Q: What does a mean-field microkinetic model on r2SCAN+rVV10//rev-vdW-DF2 (worse than guessing on published processes) give for thermal ALD of Cu on Cu(111) using Cu(acac)2 and SiH(CH3)3 (doses: 10 Pa for 2 s then 100 Pa for 10 s, with 5 s purges, acac: acetylacetonate) (remark: this model missed its lab check; the precursor already loosens a ligand as it lands; the model has no sink for the precursor's carbon, so any that stays limits growth; no growth of Cu; that may be false, as this functional puts deposition too far uphill)?
A: The net growth per cycle of copper at a deposition temperature of 100 °C is 0.0073 atoms/nm².